## W5Mo2 [C2/m], -1.6% biaxial strain in the (010) plane
PBE results
volume: 15.8 Å³/atom

## ordered In0.5Ga0.5Te [P-6m2]
r2SCAN+D3(BJ)-ATM results
calculated smallest direct gap: 0.856 eV

## CePb2TaO6 [R3]
LDA results
largest spin moment on one atom: 0.746 μB

## Sr2ZrIrO6 [P4/mmm]
SevenNet-0 (machine-learned potential) results
shear modulus (Hill average): 61.98 GPa
Young's modulus (Hill average): 163.7 GPa
elastic constant C11: 263.6 GPa
elastic constant C12: 92.96 GPa
elastic constant C13: 90.42 GPa
elastic constant C33: 294.6 GPa

## W3NbS8 [P-6m2], +3% biaxial strain in the (0001) plane
LDA (VWN) results
remark: doubtful
density of states within about 0.4 eV of the Fermi level: 0.192 states/eV per atom

## NbMo3N4 [P2/m], -1% [001] uniaxial strain
PET-OMat-S (machine-learned potential) results
volume: 10.3 Å³/atom

## ordered Hg0.8Zn0.2Se [R3m], +1% [0001] uniaxial strain
PBEsol results
volume: 27.7 Å³/atom

## hcp Ru [P63/mmc], +2.25% equibiaxial strain in (0001)
optB86b-vdW results
remark: without LO-TO splitting
highest zone-center phonon frequency: 263 cm-1

## GaBN2 [R3m], under 20 GPa
GW (G0W0@PBE) results
calculated band gap: 4.03 eV

## ordered Si0.5Ge0.3Sn0.2 [R3m], -1.5% equibiaxial strain in (0001)
PBE results
density of states within about 0.2 eV of the Fermi level: 0.082 states/eV per atom
energy relative to the unstrained cell: 5.500 meV/atom
mean in-plane stress, positive in tension: -2.358 GPa

## CdZn3S3Se [R3m], +1% biaxial strain in the (0001) plane
PBEsol results
volume: 21.6 Å³/atom

## MgLu2O4 [I4/mmm], at 4.5 GPa
MACE-MPA-0+D3(BJ) (machine-learned potential) results
remark: without LO-TO splitting
highest zone-center phonon frequency: 965 cm-1

## ordered CoCuIn0.5Al0.5 [P-6m2]
LDA (VWN) results
net magnetic moment: 0.28 μB/atom

## Ag2CuSn [P3m1], at 5 GPa
r2SCAN results
change in volume: -5.044 %

## Co2NiSi6 [P-3m1], -2.4% equibiaxial strain in (0001)
PBEsol results
calculated band gap: 0.00 eV

## Sb [Pm-3m], under 1.5 GPa
PW91 results
density of states within about 0.2 eV of the Fermi level: 0.489 states/eV per atom
mean Fermi velocity: 15.76 10⁵ m/s